First-principles data

- initially bare Si(100), with buckled dimers (p(2×2)), then modified (added F: 5.1 per nm²), recoil ejection of SiF from the surface, kick along the outward normal to the group SiF as a whole, which has 3 Si-Si bonds to the surface and whose Si lies 1.51 Å below the highest atom, 1.18 nm² cell at 0 K: r²SCAN molecular dynamics (remark: not checked against measurements) estimated outward kinetic energy E_k retained by SiF after ejection by a recoil of 8.243 eV 0.16 eV
- bare TiO2(110) in the rutile structure, ordered monolayer of the phosphonic acid C6H6F9O3P (R-PO(OH)2 → RPO3H* + H*, R = 1H,1H,2H,2H-perfluorohexyl, H* on a surface anion), areal density 2.09 nm⁻², 2-molecule supercell: r²SCAN+rVV10 on rev-vdW-DF2 geometries (remark: this kind of calculation missed its lab check; sensitive to the slab's thickness; such changes were mostly too negative) coating-induced work function change Δφ from the vacuum level shift under flat-band conditions 0.01 eV
- adsorbate-free W(110), band of the antisymmetric C-H stretch of CH3 bonded to Si (2 modes per cell) at the reacting site after the step SiMe3(NMe2) → SiMe3* + NMe2*, cell covering 1.1 square nanometres: rev-vdW-DF2 (remark: not checked against measurements; the product may have lower forms) IR intensity per cell with the field normal to the surface 3.4 km/mol
- the aqueous conversion of [Ti(C6H5O3)(OH)(H2O)3]²⁺ (distorted octahedral, singlet, ligand bound by 1 carbonyl O and 1 phenolic O) to [TiO(C6H6O3)(H2O)4]²⁺ (octahedral, singlet, ligand bound by 1 phenolic O, protonated at carbonyl O), balanced by liquid water; ligand, in any protonation state: maltolate: LC-ωPBE-D3(BJ)/SMD//B3LYP-D4 with no outer waters (remark: not checked against measurements) ΔG° at 25 °C 6.7 kJ/mol
- m-ZrO2, Si atom occupying a Zr lattice site adjacent to interstitial F, charge -1, C1 symmetry, local vibrational mode: the 3rd highest of 4: r2SCAN (remark: its lab check passed, but had no case like this) harmonic frequency ω 962 cm-1, ω_harm (defect ²⁸Si → ³⁰Si) 954 cm-1, harmonic wavenumber after ¹⁶O → ¹⁸O isotopic substitution of one oxygen atom 1.60 Å from the defect's silicon 938 cm-1
- surface reaction TaCl(a) → Ta(a) + Cl(a) over Si-terminated TaSi2(10-12) precovered by Cl at 5.2 per nm², 1.53 nm² of surface per periodic cell: optB88-vdW//rev-vdW-DF2 (remark: the same calculation in rev-vdW-DF2 missed its lab check on clean surfaces' barriers; the layer rearranges into a higher form than its reference, and a lower one may exist; the barrier may be too high, as the path starts above the reactants' lowest state; the saddle has no imaginary mode on a rigid slab; the surface itself rearranges; the barrier may be too low, as DFT didn't follow the whole path) barrier height from the adsorbed reactant to the transition state 3.47 eV
- α-Ge, substitutional S impurity adjacent to interstitial O, at the measured lattice, charge +1, spin 1/2, about C1 symmetry, nucleus: Ge with 4 Ge at 2.44 to 2.45 Å, 6.11 Å from the atom with the most spin: DD-PBE0 on HSE06 geometries (remark: the isotropic part lacks core polarization) isotropic hyperfine coupling A_iso of the ⁷³Ge nucleus -17.2 MHz, ⁷³Ge axial hyperfine parameter b (defined by A∥ = a + 2b) -0.85 MHz
- F out-diffusion at the Cu(100) surface, 1.7 F nm⁻², emergence from the most stable subsurface site (2.15–4.3 Å deep) to the most stable surface site: RPBE + harmonic transition-state theory on rescaled rev-vdW-DF2 geometries and vibrations (remark: not checked against measurements; a lower route may have been missed; the saddle leads to a state with a displaced host atom) decadic logarithm of the 200 °C rate coefficient in s⁻¹ 12.7, decadic logarithm of the 300 °C rate coefficient in s⁻¹ 12.8, decadic logarithm of the 400 °C rate coefficient in s⁻¹ 12.8
- otherwise clean GaN(11-20), reaction NH3(g) + H* → NH2* + H2(g) (exchange with a surface group; the molecule's H atom bonds to the surface group's H atom, and the rest of the molecule stays on the surface) at a surface Ga atom, 1.14 nm² cell: RPBE//r²SCAN+rVV10 (remark: not checked against measurements; a higher saddle may lie on the way; the barrier may be largely the molecule's release from another site; the saddle covers only a later part of the step; the saddle covers only part of the step) reverse activation barrier measured from the adsorbed final state 0.06 eV
- Sc solutes at the coherent Σ3 (112) twin, tilt axis [1-10], in bcc Mo, substitutional (Mo replaced), solute loading 1.37 atoms per nm²: LAK + Landauer transport (remark: the same calculation in r2SCAN missed its lab check on pure metals' clean boundaries; the solute hardly binds there; the solute's site lies off the boundary plane; may not be converged) Δγ_GB (specific resistance change from the clean GB) 0.112 fΩ m², areal resistance 0.788 fΩ m², mean electron reflection probability 47.6 %, G/A (Landauer) 0.6040 ×10¹⁵ S/m²
- amorphous Ga2O3, Ga atom (with a share of the trapped electrons; neighbours O at 1.90 and 1.95 Å; H at 1.68 Å; nearest metal Ga at 2.47 Å; 1.2 Å from the defect) at an O vacancy with one H 2.4 Å away (charge -1; as H on metal; the missing O was bonded to 4 Ga; the metals nearest to the vacant site are Ga at 1.2 Å, Ga at 1.5 Å, Ga at 3.2 Å, Ga at 3.4 Å and Ga at 3.4 Å): r2SCAN (remark: a learned potential made the glass; metals trap two of the electrons) change in s-orbital occupation in the atomic sphere relative to the same atom in the defect-free structure 0.17
- clean InP(110), surface In atom (bonded to 3 P, and to N of the adsorbate; 0.3 Å below the adsorbate-free surface's top heavy atom) beside intact adsorbed SiMe3(NHSiMe3), adsorbed at an areal density of 0.68/nm²: r²SCAN on r²SCAN+rVV10 geometries In Bader charge (ground state) 0.97 e, QTAIM charge of In in the presence of the core hole, including the hole's charge 1.12 e